Calculations on PtAlO2 [R-3m] with SevenNet-0 (machine-learned potential) yield an elastic stiffness constant C44 of 48.15 GPa, a Poisson's ratio (Voigt–Reuss–Hill average) of 0.334, an aggregate compressional wave velocity V_P of 5.463 km s⁻¹, a S-wave velocity of the polycrystalline material of 2.728 km s⁻¹ and a Debye temperature derived from elastic moduli of 412.4 K.

With PET-OMat-S (machine-learned potential), we obtain for WCu4Al3 [P4/mmm] an elastic stiffness constant C44 of 77.43 GPa, a Poisson's ratio (Voigt–Reuss–Hill average) of 0.349, an aggregate compressional wave velocity V_P of 4.978 km s⁻¹, a S-wave velocity of the polycrystalline material of 2.400 km s⁻¹ and a Debye temperature derived from elastic moduli of 338.8 K.

With MACE-MPA-0 (machine-learned potential), we obtain for WMo2Pt [P42/mmc] an elastic stiffness constant C44 of 62.04 GPa, a Poisson's ratio (Voigt–Reuss–Hill average) of 0.379, an aggregate compressional wave velocity V_P of 5.458 km s⁻¹, a S-wave velocity of the polycrystalline material of 2.410 km s⁻¹ and a Debye temperature derived from elastic moduli of 323.6 K.

Calculations on CsKNa2Te2 [P4mm] with PET-OMat-S (machine-learned potential) yield an elastic stiffness constant C44 of 6.20 GPa, a Poisson's ratio (Voigt–Reuss–Hill average) of 0.292, an aggregate compressional wave velocity V_P of 2.717 km s⁻¹, a S-wave velocity of the polycrystalline material of 1.472 km s⁻¹ and a Debye temperature derived from elastic moduli of 144.1 K.

With PET-OMat-S (machine-learned potential), we obtain for CaPdAuGa2 [I-4m2] an elastic stiffness constant C44 of 15.90 GPa, a Poisson's ratio (Voigt–Reuss–Hill average) of 0.431, an aggregate compressional wave velocity V_P of 3.127 km s⁻¹, a S-wave velocity of the polycrystalline material of 1.092 km s⁻¹ and a Debye temperature derived from elastic moduli of 135.4 K.

Calculations on Mn2OsAl3 [P4/mmm] with DFT (r2SCAN) (remark: doubtful) yield an elastic stiffness constant C44 of 116.2 GPa, a Poisson's ratio (Voigt–Reuss–Hill average) of 0.232, an aggregate compressional wave velocity V_P of 5.815 km s⁻¹, a S-wave velocity of the polycrystalline material of 3.434 km s⁻¹ and a Debye temperature derived from elastic moduli of 473.3 K.

With PET-OMat-S (machine-learned potential), we obtain for BeGeSb2 [I-42d] an elastic stiffness constant C44 of 40.12 GPa, a Poisson's ratio (Voigt–Reuss–Hill average) of 0.239, an aggregate compressional wave velocity V_P of 4.299 km s⁻¹, a S-wave velocity of the polycrystalline material of 2.518 km s⁻¹ and a Debye temperature derived from elastic moduli of 280.4 K.

Calculations on ordered Ge0.4Sn0.6 [R3m] with GFN1-xTB (tight binding) yield an elastic stiffness constant C44 of 19.63 GPa, a Poisson's ratio (Voigt–Reuss–Hill average) of 0.435, a hardness (Vickers, empirical estimate) of 1.284 GPa, an aggregate compressional wave velocity V_P of 3.626 km s⁻¹, a S-wave velocity of the polycrystalline material of 1.225 km s⁻¹ and a Debye temperature derived from elastic moduli of 134.4 K.

Calculations on TiIrCuAl [F-43m] with DFT (PBEsol) yield an elastic stiffness constant C44 of 108.3 GPa, an intraband plasma frequency ω_p (isotropic average) of 3.795 eV, an orientation-averaged ρλ product of 10.53 10⁻¹⁶ Ω m² and a Poisson's ratio (Voigt–Reuss–Hill average) of 0.366.

With MACE-MPA-0 (machine-learned potential), we obtain for Li2TlAsSe4 [I-42m] an elastic stiffness constant C44 of 6.92 GPa, a Poisson's ratio (Voigt–Reuss–Hill average) of 0.299, an aggregate compressional wave velocity V_P of 2.299 km s⁻¹, a S-wave velocity of the polycrystalline material of 1.230 km s⁻¹ and a Debye temperature derived from elastic moduli of 136.6 K.

Calculations on InGa2Al2As5 [R3m] with PET-OMat-S (machine-learned potential) yield an elastic stiffness constant C44 of 30.79 GPa, a Poisson's ratio (Voigt–Reuss–Hill average) of 0.255, a hardness (Vickers, empirical estimate) of 5.244 GPa, an aggregate compressional wave velocity V_P of 4.810 km s⁻¹, a S-wave velocity of the polycrystalline material of 2.757 km s⁻¹ and a Debye temperature derived from elastic moduli of 312.6 K.

With DFT (PBEsol), we obtain for RbAg5 [P6/mmm] an elastic stiffness constant C44 of 30.44 GPa, an intraband plasma frequency ω_p (isotropic average) of 5.202 eV, a basal-plane Drude plasma energy ħω_p of 4.682 eV, a free-carrier plasma energy in the c direction of 6.110 eV, an orientation-averaged ρλ product of 17.88 10⁻¹⁶ Ω m² and a basal-plane ρλ of 21.15 10⁻¹⁶ Ω m².

Calculations on ilmenite-type MgSnO3 [R-3] with DFT (r2SCAN) yield an elastic stiffness constant C44 of 78.32 GPa, a maximum phonon frequency at Γ (simulation cell) of 641.0 1/cm, a Poisson's ratio (Voigt–Reuss–Hill average) of 0.275, an aggregate compressional wave velocity V_P of 7.016 km s⁻¹, a S-wave velocity of the polycrystalline material of 3.908 km s⁻¹ and a Debye temperature derived from elastic moduli of 577.7 K.

With SevenNet-0 (machine-learned potential), we obtain for SrAu2Ga [R-3m] an elastic stiffness constant C44 of 18.31 GPa, a Poisson's ratio (Voigt–Reuss–Hill average) of 0.368, an aggregate compressional wave velocity V_P of 2.926 km s⁻¹, a S-wave velocity of the polycrystalline material of 1.336 km s⁻¹ and a Debye temperature derived from elastic moduli of 154.7 K.

With SevenNet-0 (machine-learned potential), we obtain for Mo3N2 [R-3m] an elastic stiffness constant C44 of 66.77 GPa, a Poisson's ratio (Voigt–Reuss–Hill average) of 0.378, an aggregate compressional wave velocity V_P of 7.074 km s⁻¹, a S-wave velocity of the polycrystalline material of 3.139 km s⁻¹ and a Debye temperature derived from elastic moduli of 468.6 K.

With PET-OMAD-S (machine-learned potential), we obtain for LaPtAl3 [I4mm] an elastic stiffness constant C44 of 42.22 GPa, a Poisson's ratio (Voigt–Reuss–Hill average) of 0.320, an aggregate compressional wave velocity V_P of 4.442 km s⁻¹, a S-wave velocity of the polycrystalline material of 2.287 km s⁻¹ and a Debye temperature derived from elastic moduli of 281.6 K.